Calculated properties

Compound; Symmetry; Method; Calculated Eg [eV]; experiment
orthorhombic AlC2N3Te; #59; r²SCAN+rVV10; 1.57; -
tetragonal CsKNa2Te2; #99; r²SCAN+rVV10; 2.45; -
Na2Cu2S2Br; R-3m; r²SCAN+rVV10; 0.00; -
orthorhombic tungsten(VI) oxide; #63; HSE06; 2.15; WO3 (phase not stated): band gap 2.8 eV (indirect, approximate)
inverse perovskite strontium lithium hydride; -; r²SCAN; 2.42; -
trigonal SrSn2P2; #164; HSE06; 0.25; -
tetragonal LuZn3Ga; #107; r²SCAN; 0.00; -
chalcopyrite zinc germanium arsenide; -; DD-RSH-CAM with spin-orbit coupling; 1.18; band gap 1.15 eV (chalcopyrite, 300 K)
orthorhombic TlCu2TaS4; #40; HSE06; 2.56; -
LiZnI5; P1; HSE06; 2.52; -
orthorhombic BaGa2Se4; #66; HSE06; 2.81; -
V2O5; C2; HSE06; 2.42; V2O5 (Pmmn): band gap 2.35 eV
rhombohedral Rb3NaPb4O6; #146; HSE06; 2.50; -
NaTaWB6; P-6m2; r²SCAN; 0.00; -
trigonal Ba3Ir2H12; #164; HSE06; 4.43; -
cubic antiperovskite trisodium oxybromide; -; HSE06; 3.44; -
orthorhombic K2PtAs2; #63; HSE06 with spin-orbit coupling; 0.96; -
tetragonal RbSn2Cl5; #140; DD-r²SCANH with spin-orbit coupling; 4.68; -
cubic NaMgRhH6; #216; r²SCAN; 3.33; -
ThNI; P4/nmm; DD-r²SCANH with spin-orbit coupling; 3.92; -
monoclinic WI4Br2; #12; rev-vdW-DF2; 0.00; -
monoclinic KSbCl2F2; #15; HSE06; 4.70; -
monoclinic NbSBr2; #5; r²SCAN+D4; 1.05; -
monoclinic Hg2Zn2(SO4)3; #9; HSE06; 3.92; -